Formula; Symmetry; Case; Method; Remark; Result
rutile GeO₂; No. 136; Auᵢ center; r2SCAN with HSE06 band edges; "a lower state may be missing; spin-orbit coupling matters here, and is left out; less sure for a partly filled d or f shell; the host's gap may be too narrow"; "(2+/+) double donor level above the valence band 1.96 eV; (2+/+) double donor level below the conduction band 1.80 eV"
wurtzite AlN co-doped with In (8.33% of cation sites) and Gd (8.33% of cation sites); -; stress-free, one Al₄₀In₄Gd₄N₄₈ SQS, homogeneous ferroelectric reversal along the path through the layered-hexagonal nonpolar reference; r2SCAN+rVV10; 4f levels left out; "volume per cation at the transition state 21.61 Å^3; c/a ratio at the saddle point 1.289; theoretical band gap (at the transition state) 2.78 eV"
Ruddlesden-Popper Ba4Hf3O10; -; (001) film at 0% biaxial strain, space group I4/mmm, the ideal Ruddlesden-Popper cell's axes a ≤ b, single domain at 0 K and fixed strain; PBEsol; "not checked against measurements; its symmetry isn't settled"; "ΔD/(ε_0 ΔE) normal to the film between E = ±1 MV/cm 26.4; out-of-plane ΔP at 1 MV/cm 2.25 μC/cm2; volumetric energy storage density (ESD) at 1 MV/cm applied across the film thickness 1.12 J/cm³"
(Na, Nb) co-substituted perovskite BaTiO₃ (2 Na on Ba sites and 2 Nb on Ti sites per 8 formula units); -; solid solution modeled by a single SQS, zero applied stress, Cm space group, a ≤ b ≤ c in pseudocubic notation; PBEsol; "the same calculation in r2SCAN+rVV10 missed its lab check; the cell is polar, so this may be a frozen ferroelectric's response"; "frequency of the soft mode polarized along a 87 cm^-1; polar soft-mode frequency ω_SM along b 87 cm^-1; soft-mode wavenumber along c 89 cm^-1; soft-mode fraction of the ionic dielectric tensor component ε_ion,aa 0.21; soft-mode fraction of the ionic dielectric constant along b 0.21; fractional soft-mode contribution to ε_ion along c 0.15"
GaAs; -; (O_As + Ga_As) complex, charge +1, C1 symmetry, local vibrational mode: the 2nd highest of 2; r2SCAN; "the ground state's spin is unsure; the cell may be too small"; "fraction of the mode's kinetic energy localized on the defect's O atom 0.92; squared amplitude of the normalized mass-weighted eigenvector on a Ga atom 2.01 Å from the defect O 0.03; squared amplitude of the normalized mass-weighted eigenvector on a Ga atom 1.99 Å from the defect O 0.03; displacement angle θ relative to ⟨110⟩ (defect O) 10 degrees"
monoclinic HfO₂; -; (Zr_Hf + La_Hf) complex, charge +1, spin 1, about C1 symmetry, nucleus: Zr with 7 O at 2.05 to 2.20 Å, part of the defect, 2.05 Å from the atom with the most spin; PBEsol on HSE06 geometries; the isotropic part lacks core polarization; Zr-91 spin-dipolar hyperfine constant A_dip (A∥ = A_iso + 2A_dip) -0.18 MHz
zinc-blende InP; F-43m; Be on In's site next to O on P's site, charge 0, C3v symmetry, local vibrational mode: the 8th highest of 8, in a phonon gap; r2SCAN; -; "fraction of the mode's kinetic energy localized on the defect's O atom 0.74; fraction of the mode's kinetic energy localized on the defect's Be atom 0.05; kinetic energy distribution (KED) fraction for the most strongly contributing of 3 In atoms located 2.19 Å from the defect O 0.05; mode kinetic energy fraction on In at 2.19 Å from the defect O atom (2nd highest value among 3 such neighbors) 0.05; fractional contribution to the mode's kinetic energy from the 3rd largest contributor of 3 indium atoms 2.19 Å from the defect's oxygen 0.05; displacement angle θ relative to ⟨111⟩ (defect O) 0 degrees"
the aqueous cleavage of the Sc-O bond of Sc(OH)2(H2O)-OSc(OH)2(H2O) (a cluster model of Sc2O3) by H2O2 (keeping its O-O bond); -; 3 further explicit waters, etchant at 1 mol/L, a path on which the metal first binds the new group; ωB97M-V/SMD//B3LYP-D4; "this method missed its lab check; includes the metal's uptake of water; the metal may hold too few waters; forms with a further bridge, which can be much lower, were left out"; "Gibbs energy change ΔG for forming the prereaction complex from the separated reactants at 25 °C -71.0 kJ mol⁻¹; free energy of the Sc–O bond-forming transition state TS1 relative to the isolated reactants at 25 °C -56.5 kJ mol⁻¹; Gibbs free energy of the first intermediate (bond intact, new non-water ligand on the metal) relative to the separated reactants at 25 °C -78.2 kJ mol⁻¹; relative Gibbs energy ΔG of INT2 (bond uncleaved, incoming non-water group bound to the metal, 25 °C, separated reactants as zero) -88.4 kJ mol⁻¹; ΔG(TS3, Sc–O cleavage) vs. separated reactants at 25 °C -44.2 kJ mol⁻¹; Gibbs free energy change from the separated reactants to the product complex at 25 °C -62.0 kJ mol⁻¹"
orthorhombic Si₂N₂O; No. 36; (B_Si + Al_Si) complex, charge -1, spin 1/2, about C1 symmetry, nucleus: B with 1 O at 1.46 Å and 3 N at 1.57 to 1.62 Å, part of the defect, 1.62 Å from the atom with the most spin; HSE06; in a test radical the isotropic part was over 25% off the all-electron value; "principal ¹¹B hyperfine coupling constant of smallest magnitude -10.5 MHz; intermediate-magnitude principal value of A(¹¹B) -16.5 MHz; largest-magnitude principal value of A(¹¹B) -17.8 MHz; core-polarization contribution to the ¹¹B isotropic hyperfine coupling constant 1.91 MHz"
oxygen-vacancy–fluorine complex near the interface of a-Al₂O₃-capped β-Ga₂O₃(2̄01); -; a-Al₂O₃ side of interface 2, d = 0.7 Å; HISS; "one site in one model; shallow levels aren't counted"; stable charge across the gap of β-Ga2O3 1 e
H-terminated Si(111) (one H per surface Si atom); -; etch step (*Si)3SiI + I2(g) → (*Si)2SiI2 + *SiI (I2 breaking the Si-Si back bond), lateral cell size: 1.15 nm²; HSE06-D3(BJ)//r2SCAN+rVV10; its k-points omit Γ, so the gap may be too wide; "theoretical band gap of the thin slab before the reaction step, including surface states 1.85 eV; HOMO level of the slab before the etch step (E_vac = 0) -5.48 eV; lowest unoccupied orbital energy of the initial slab on the absolute vacuum scale -3.63 eV"
gaseous SbCl(NiPr2); -; name: chloro(diisopropylamido)antimony; ωB97M-V//ωB97X-D3(BJ); not checked against measurements; adiabatic IE 6.66 eV